* decomposition of surface-bound Mo(CH3C(CH2)(CH3)N)((CH3)3CN) to adsorbed Mo((CH3)3CN) and CH3C(CH2)(CH3)N fragments on the molybdenum (110) surface: RPBE//rev-vdW-DF2 (remark: a ligand is bound by another atom than usual; the saddle has no imaginary mode on a rigid slab; the barrier may be too low, as DFT didn't follow the whole path) activation energy (E_a) relative to the adsorbed reactant state 0.81 eV
* reaction Ru(dmpd)* → Ru(CH3C(CH2)CC(CH2)CH3)* + H* on Ru(10-11), dmpd: 2,4-dimethylpentadienyl: optB88-vdW//rev-vdW-DF2 (remark: the same calculation in rev-vdW-DF2 missed its lab check) activation energy (E_a) relative to the adsorbed reactant state 0.90 eV